Calculated properties

Within r²SCAN+SOC, a Li atom occupying a Mg lattice site in tetragonal Ga$_3$PtMg (I4mm, no. 107) (20% Li-doped) is found to have a density of states within about 0.4 eV of the Fermi level of 0.350 states/eV per atom.